Simulation summary

[DFT (r2SCAN)] BaSrPd2In4 (Amm2): intraband plasma frequency = 3.80 eV, RMS Fermi velocity = 6.13 ×10⁵ m/s, ρλ = 22.2 ×10⁻¹⁶ Ω m², smallest intraband plasma frequency = 3.71 eV, largest principal plasma frequency = 3.90 eV, resistivity scaling figure of merit ρλ for the best axis = 21.4 ×10⁻¹⁶ Ω m²
[DFT (r2SCAN)] Ga6Fe6Ho (Immm): net moment of the non-4f electrons = 13.07 μB per formula unit, magnetization μ₀M without 4f moments = 0.83 T, spin polarization P at E_F (%, excl. 4f moments) = 49
[DFT (r2SCAN)] In5Pd2Ca (Immm): interband imaginary permittivity ε″ at 3 eV = 10, interband imaginary permittivity ε″ at 5 eV = 4.6
[DFT (r2SCAN)] Ir3ThB2 (P6/mmm): mean imaginary part of the interband dielectric function from 800 to 2500 nm = 24
[DFT (r2SCAN)] Sc5Cu2Te (I4/mcm): hyperbolic bandwidth = 0.00 eV, mean imaginary part of the interband dielectric function from 800 to 2500 nm = 39
[DFT (r2SCAN)] Ba2HgWO6 (C2/m): O 2p orbital occupancy per atom = 5.1, VBM-referenced center of mass of the occupied O 2p partial DOS = -2.25 eV
[DFT (r2SCAN)] AlTi2Hf3 (Cmmm): N(E_F) = 0.79 per eV per atom
[DFT (r2SCAN)] magnesium hexafluorosilicate (R-3): Si 3p orbital occupancy per atom = 0.6, VBM-referenced center of mass of the occupied Si 3p partial DOS = -4.25 eV, F 2p orbital occupancy per atom = 5.7, VBM-referenced center of mass of the occupied F 2p partial DOS = -1.93 eV
[DFT (r2SCAN)] Mo2V2Nb (R-3m): Bader partial charge averaged over Nb sites = 0.41 e, Bader partial charge averaged over V sites = 0.53 e, Bader partial charge averaged over Mo sites = -0.73 e
[r2SCAN+rVV10] FrCl4 (P1): energy separation between the two highest valence bands = 0.03 eV
[DFT (r2SCAN)] NaTl-type LiCd (Fd-3m) (remark: metallic, and in good metals electrons carry most of the heat): bulk modulus divided by modulus of rigidity = 2.21, v_l = 3.44 km s⁻¹, shear sound velocity = 1.83 km s⁻¹, average elastic wave velocity v_m = 2.05 km s⁻¹, Debye characteristic temperature = 230 K, κ_L,min = 0.56 W/m-K
[DFT (r2SCAN)] Pt4CuZnAl2 (R-3m): Pt 5d partial density of states at the Fermi level per eV per Pt atom = 0.41, Cu 3d partial density of states at the Fermi level per eV per Cu atom = 0.11, Zn 3d partial density of states at the Fermi level per eV per Zn atom = 0.009, Al 3p partial density of states at the Fermi level per eV per Al atom = 0.37
[DFT (r2SCAN)] OsYbO3 (Cmcm): Yb 5d orbital occupancy per atom = 1.1, occupied Yb 5d band center relative to the Fermi level = -5.63 eV, Yb 4f orbital occupancy per atom = 13.4, occupied Yb 4f band center relative to the Fermi level = -1.14 eV, Os 5d orbital occupancy per atom = 5.9, occupied Os 5d band center relative to the Fermi level = -3.49 eV
[DFT (r2SCAN)] SnRhSc (P63/mmc): volume per atom = 18 Å³/atom
[DFT (r2SCAN)] Ir2ZrSi2 (I4/mmm): minimum Si–Si interatomic distance = 2.30 Å, nearest-neighbour Ir–Si distance = 2.38 Å, nearest-neighbour Zr–Si distance = 3.03 Å
[r2SCAN+U+rVV10] C22H34CoN2O20Zn (P-1): magnetization = 0.050 T